Formula  Theory  Remark  Result
H in the Ir matrix with 100 ppm Pd solute at a temperature of 450 °C  VASP (PBEsol)  -  migration energy 0.513 eV; trap binding energy (E_B) 0.193 eV; log10(D_app [m²/s]) -10.10; log10 K_S,eff (K_S,eff in mol m⁻³ Pa^−½) -5.87
H in the Cu matrix with 8 ppm Ti solute at a temperature of 160 °C  DFT (PBE)  -  migration energy 0.355 eV; trap binding energy (E_B) 0.177 eV
hydrogen in rhodium with 8 ppm added iridium under an applied +1.2 GPa at 135 °C  Ours   (LDA)  positive pressure is hydrostatic tension  migration energy 0.549 eV; trap binding energy (E_B) -0.00780 eV; log10(D_app [m²/s]) -13.10; log10 K_S,eff (K_S,eff in mol m⁻³ Pa^−½) 0.387
hydrogen in rhodium with 2 ppm added palladium under an applied +0.2 GPa at 150 °C  DFT (PBE)  positive pressure is hydrostatic tension  migration energy 0.479 eV; trap binding energy (E_B) 0.0287 eV
H in Ir with 50 ppm Ti at 600 °C and −1.5 GPa  VASP (PBEsol)  positive pressure is hydrostatic tension  migration energy 0.524 eV; trap binding energy (E_B) 0.124 eV; log10(D_app [m²/s]) -9.583; log10 K_S,eff (K_S,eff in mol m⁻³ Pa^−½) -5.07
H in vacancy-containing Pd (c_vac = 100 ppm, T = 180 °C)  Ours   (LDA)  -  migration energy 0.323 eV; trap binding energy (E_B) 0.201 eV; log10(D_app [m²/s]) -10.11
D in Cu with 3000 ppm Zr at 195 °C and +0.8 GPa  DFT (PBE)  positive pressure is hydrostatic tension  migration energy 0.333 eV; trap binding energy (E_B) 0.197 eV
H in the Mo matrix with 100 ppm Rh solute at a temperature of 150 °C  Ours   (LDA)  -  migration energy 0.117 eV; trap binding energy (E_B) 0.271 eV; log10(D_app [m²/s]) -8.642; log10 K_S,eff (K_S,eff in mol m⁻³ Pa^−½) -4.63
hydrogen in rhodium with 10 ppm added platinum under an applied +0.8 GPa at 140 °C  Ours   (LDA)  positive pressure is hydrostatic tension  migration energy 0.551 eV; trap binding energy (E_B) 0.0132 eV; log10(D_app [m²/s]) -13.05; log10 of the permeability P in mol m^-1 s^-1 Pa^-0.5 -12.76
H in W with 100 ppm vacancies at 500 °C  VASP (PBEsol)  -  migration energy 0.151 eV; trap binding energy (E_B) 1.34 eV; log10 K_S,eff (K_S,eff in mol m⁻³ Pa^−½) -0.539; log10 of the permeability P in mol m^-1 s^-1 Pa^-0.5 -13.96
H in the Cu matrix with 1000 ppm Sc solute at a temperature of 425 °C  VASP (PBEsol)  -  migration energy 0.410 eV; trap binding energy (E_B) 0.0670 eV; log10(D_app [m²/s]) -9.220; log10 of the permeability P in mol m^-1 s^-1 Pa^-0.5 -11.78
H in the Al matrix with 100 ppm Y solute at a temperature of 150 °C  VASP (PBEsol)  -  migration energy 0.170 eV; trap binding energy (E_B) 0.282 eV; log10(D_app [m²/s]) -8.963; log10 K_S,eff (K_S,eff in mol m⁻³ Pa^−½) -7.40
H in the Cu matrix with 100 ppm Y solute at a temperature of 150 °C  Ours   (LDA)  -  migration energy 0.406 eV; trap binding energy (E_B) 0.111 eV
H in the Mo matrix with 10000 ppm Sc solute at a temperature of 150 °C  Ours   (LDA)  -  migration energy 0.117 eV; trap binding energy (E_B) 0.273 eV; log10(D_app [m²/s]) -10.45; log10 K_S,eff (K_S,eff in mol m⁻³ Pa^−½) -2.83